DFT results

* Ba2 Ge2 Rh1 Ru1 (space group P-4m2): rev-vdW-DF2 density of states N(E) averaged over approximately E_F ± 0.4 eV 0.571 states/eV per atom
* Mg1 S2 Se2 Ta2 (space group Pnnm): MS2 (remark: doubtful: it includes the strain energy of another functional's geometry) ΔH_f -1.10 eV atom⁻¹
* Br6 Pb1 Rb4 (space group R-3c), neutral Rb vacancy (V_Rb) (6-fold site), 44-atom supercell, elemental reference states: HSE06 (remark: doubtful: it includes the strain energy of another functional's geometry) defect formation energy 4.37 eV
* (110) Al2 Co1 Cu1 surface (space group Fm-3m), thickness t = 10.2 Å: MVS density of states N(E) averaged over approximately E_F ± 0.2 eV 0.581 states/eV per atom
* (110) Cr1 Ti2 Zn1 surface (space group P4/mmm), thickness t = 10.8 Å: LDA density of states N(E) averaged over approximately E_F ± 0.2 eV 1.292 states/eV per atom
* Hf3 P4 Zr1 (space group P3m1), neutral P vacancy (V_P) (site 2 of 4), 32-atom supercell, elemental reference states: vdW-DF-cx (remark: doubtful: it includes the strain energy of another functional's geometry) defect formation energy 4.24 eV
* As1 La2 Sb1 (space group P63/mmc), neutral Sb vacancy (V_Sb), 32-atom supercell, elemental reference states: MACE-MPA-0 (machine-learned potential) defect formation energy 2.07 eV
* I4 Mo1 O1 Tl1 (space group C2), sheet, 3-layer slab: r²SCAN (remark: not the ground state) E_vac − E_CBM 5.18 eV
* Cd1 Cu2 S4 Si1 (space group Pmn21), Fe on the Cu site (Fe_Cu), site fraction 1/8: LDA computed largest E_g near the Fermi energy 0.552 eV, computed gap between the highest occupied and lowest unoccupied levels 0.000 eV [expt.: undoped Cd1 Cu2 S4 Si1 (orthorhombic, Pmn21): band gap 2.45 eV]
* Ge1 Mo3 Si5 (space group Imm2): PBEsol Debye temperature from elastic wave velocities 710.9 K
* Y5GeTe4, (001) film, about 9 Å thick: HSE06 density of states N(E) averaged over approximately E_F ± 0.2 eV 0.376 states/eV per atom
* bromellite (BeO), Ge on the O site (Ge_O), site fraction 1/24: PBEsol+D3(BJ) net spin magnetic moment per cell 2 Bohr magnetons, maximum site-projected spin moment 0.273 Bohr magnetons
* GaTe (space group R-3m), sheet, 2 layers: HSE06+D3 cleaving energy 0.19 J m-2
* W2Co (space group I4/mcm), (101) surface, 5.5 Å film: r²SCAN mean nearest-neighbor separation 2.431 Å, slab thickness d between the centres of the outermost atoms 3.956 Å, closest atom–atom distance 2.355 Å
* Ge2 Si2 Sn1 (space group Imm2), neutral Ge self-interstitial (Ge_i), 30-atom supercell, elemental reference states: PBEsol defect formation energy 2.56 eV
* (11-20) Cl6 Li1 Rb1 Sn1 surface (space group P312), thickness t = 13.0 Å: HSE12 E_vac − E_CBM 4.39 eV
* Au1 Pd2 Sn4 (space group C2/m): SG4 (remark: doubtful: it includes the strain energy of another functional's geometry) ΔH_f -0.39 eV atom⁻¹
* (010) Ba1 Cr1 Cu1 Te3 surface (space group P21/m), thickness t = 10.5 Å: optB88-vdW maximum site-projected spin moment 3.484 Bohr magnetons
* Fe1 H3 Na1 (space group P63/mmc): PBEsol lattice constant a 5.022 Å, c 4.538 Å, theoretical density 2.743 g/cm³, mean nearest-neighbor separation 1.852 Å, closest atom–atom distance 1.685 Å
* As1 Co4 Sb3 (space group Pmm2), P on the As site (P_As), site fraction 1/4: HSE06 (remark: doubtful: it includes the strain energy of another functional's geometry) substitutional energy -0.13 eV
* wurtzite ZnSe (space group P63mc): HSE06 computed largest E_g near the Fermi energy 2.460 eV, computed gap between the highest occupied and lowest unoccupied levels 2.460 eV [expt.: band gap 2.8 eV (wurtzite)]
* Sc3Hf2ZrN6 (space group C2/m): HSE06 computed band gap E_g 0.00 eV
* In3 Te4 (space group R-3m), Bi on the In site (Bi_In) (site 1 of 2), site fraction 1/12: vdW-DF3-opt1 density of states N(E) averaged over approximately E_F ± 0.4 eV 0.296 states/eV per atom
* Cu2 In1 Ir1 Sc4 (space group C2/m): PBEsol density of states N(E) averaged over approximately E_F ± 0.4 eV 0.651 states/eV per atom